| Formula | Space group | System | Method | Remark | Isotropic HFCC of ²⁹Si [MHz] | Anisotropic ²⁹Si hyperfine constant b (A∥ = a + 2b) [MHz] |
|---|---|---|---|---|---|---|
| 4H-silicon carbide | P6₃mc, No. 186 | Al at the Si position complexed with Al at the Si position, 4H polytype, charge -1, spin 1/2, on the hexagonal site of Si and the hexagonal site of Si, about Cs symmetry, nucleus: Si with 4 C at 1.83 to 1.90 Å, 1.83 Å from the atom with the most spin, mean of 2 alike | r²SCAN on HSE06 geometries | the isotropic part lacks core polarization | 17.9 | -0.16 |